- tetragonal Cd4HgTe5 (#119): r²SCAN formation energy -0.49 eV per atom
- tetragonal Au3Pt(100) (#139), 4.1 Å film: PBEsol work function 5.59 eV